Simulation summary

Within PBE+D3(BJ), CdZnP2S6 [C2] (+1% biaxial strain in the (001) plane) is found to have a volume of 20.7 Å³ per atom. Within GGA-PBEsol, Ba2 Ga1 S5 Y1 [Cmc2_1, #36] is found to have a longest distance from S to its first shell of neighbours of 2.676 Å.